Simulation summary

tetragonal ordered Cs0.25K0.25Rb0.5LiTe (I4mm), (001)-plane biaxial strain: +0.75% / DD-PBE0 / theoretical band gap: 3.68 eV
CsRb3Na2P2 (P3m1) / HSE06 / theoretical band gap: 0.85 eV
orthorhombic AuAg3 intermetallic (Fmmm) / HSE06 / theoretical band gap: 0.00 eV
tetragonal TiRh2Zn intermetallic (P4/mmm) / MS-PBEl / theoretical band gap: 0.00 eV